At the HSEsol level, the indium–fluorine complex (In_Hf–F_O) in monoclinic hafnium dioxide (in its lowest form at each charge) (remark: its two charges lie on unlike sites or axes; not checked against measurements) shows a (0/-2) charge transition level above the VBM of 5.30 eV, a pressure coefficient of ε(0/-2) − EV of 24 meV/GPa and a linear pressure coefficient of E_CBM − ε(0/-2) of -13 meV/GPa.
According to r²SCAN+rVV10, the etch step (*O)SiF3 + HF(g) + H2O(g) → *OH + H2O(g) + SiF4(g) (HF breaking the last Si-O back bond, with H2O as the proton's relay; once the site has reacted with 1 HF) on a-SiO2 with 4.1 F atoms/nm² (at the Si that starts bonded to F at 1.56, F at 1.57, F at 1.57 and O at 1.61 Å, whose 1.61 Å bond breaks, 1.45 nm² cell) (remark: one patch of a glass that a learned potential made; one site of one small amorphous model; the saddle may be that of another motion; the surface is metastable, as it has a lower form; charges from the smooth valence density) has a Bader charge of the reacting Si atom at the transition state of 3.30 e and a Bader charge of the reacting F atom at the transition state of -0.84 e.